Simulation summary

When CrNbO4 [I-4m2, #119] is calculated with GGA-PBE, the cell parameter a is 3.913 angstrom, the length of lattice vector c is 9.570 angstrom, the density is 4.735 g/cm³, the mean NN distance is 1.991 angstrom and the average distance d_avg from Nb to the 6 nearest atoms is 1.991 angstrom.
We ran LDA on the neutral point defect V_K in KBi2 [Fd-3m, #227] (bismuth-rich, 24 atoms/cell) (remark: doubtful: it includes the strain energy of another functional's geometry) and found that its ΔEf is 0.77 eV.
We ran GGA-PBE on the point defect P_N in Zr2AlN MAX phase (on 1 of 8 sublattice sites) and found that its cell parameter a is 3.297 angstrom, its length of lattice vector c is 14.43 angstrom, its ⟨dNN⟩ (dopant site, 6-fold coordination) is 2.433 angstrom and its ΔV_atom/V_atom is 2.923 %.
We ran GGA-PBEsol on a neutral Ge-on-Hf antisite in HfGeO4 [I41/a] (24-atom cell, from the pure elements) (remark: doubtful) and found that its ΔEf is 7.80 eV.
When the (11-20) surface of ordered NaCl0.5Br0.5 [R-3m, #166] (8.0 Å thick film) is calculated with LDA, the mean NN distance is 2.693 angstrom, the slab thickness d between the centres of the outermost atoms is 6.235 angstrom and the shortest interatomic contact is 2.650 angstrom.
We ran GGA-PBEsol on the neutral point defect V_Nb in ZrNb2CN2 [I4/mmm, #139] (30-atom supercell) and found that its mean outward NN displacement Δr around the defect is 0.084 angstrom and its maximum host-atom displacement is 0.177 angstrom.
We ran PBE+D3(BJ) on the point defect As_Se in MoSeTe [P-6m2, #187] (on 1 of 8 sublattice sites) and found that its cell parameter a is 3.396 angstrom, its length of lattice vector c is 12.94 angstrom, its ⟨dNN⟩ (dopant site, 3-fold coordination) is 2.550 angstrom and its ΔV_atom/V_atom is -1.361 %.
We ran GGA-PBEsol on Ag10P2S8ICl3 [Cm, #8] and found that its hole effective mass (harmonic mean over directions) is 1.089 m_0 and its ΔE_mix vs. Amm2 Ag5PS4I2 and Amm2 Ag5PS4Cl2 is -1.484 meV atom⁻¹.
We ran rev-vdW-DF2 on a sheet of Cd3Br4Cl2 [P-1] (1 layer) and found that its formation energy per atom is -1.08 eV atom⁻¹.
When Ti2SO3 [Amm2, #38] is calculated with GGA-PBE (remark: doubtful: it includes the strain energy of another functional's geometry), the ΔE_mix vs. P42/mnm TiO2 and P42/mnm TiS2 is 106.9 meV atom⁻¹.
We ran r²SCAN on the (110) surface of zircon-type LuPO4 [I41/amd] (7.2 Å film) and found that its surface formation energy is 1.14 J m-2.
We ran GGA-PBEsol on a (001) film of LuN (about 10 Å thick) and found that its theoretical VBM–CBM gap is 0.00 eV.
When the point defect Pt_Ag in Ag [C2/m, #12] (6.25% Pt-doped) is calculated with GGA-PBE, the cell parameter a is 4.130 angstrom, the b-axis length is 4.130 angstrom, the length of lattice vector c is 2.920 angstrom, the ⟨dNN⟩ (dopant site, 12-fold coordination) is 2.903 angstrom and the ΔV_atom/V_atom is -1.226 %.
We ran GGA-PBE on the neutral point defect V_Al in B82-Zr2Al (zirconium-rich, 36 atoms/cell) (remark: doubtful: it includes the strain energy of another functional's geometry) and found that its ΔEf is 1.76 eV.
When a free-standing 2D crystal of 3R-MoSe2 (3-layer slab) is calculated with rVV10 (remark: doubtful), the EA is 4.23 eV.
When the point defect In_Nb in HfNbO4 [P-4m2, #115] (on 1 of 4 sublattice sites) is calculated with GGA-PBEsol, the cell parameter a is 3.583 angstrom, the length of lattice vector c is 5.106 angstrom, the ⟨dNN⟩ (dopant site, 8-fold coordination) is 2.372 angstrom and the ΔV_atom/V_atom is 3.707 %.